DFT results

Task: estimate the LDA+SOC result for tetragonal CdY₂Ag in P4/mmm, No. 123.
Answer: average DOS within approximately ±0.2 eV of the Fermi level 1.041 states/eV per atom and Fermi velocity averaged over the Fermi surface 2.703 10⁵ m/s

Task: estimate the GGA-PBEsol result for trigonal ordered TiS₀.₅Se₀.₅Te in P3m1, No. 156.
Answer: average DOS within approximately ±0.2 eV of the Fermi level 0.660 states/eV per atom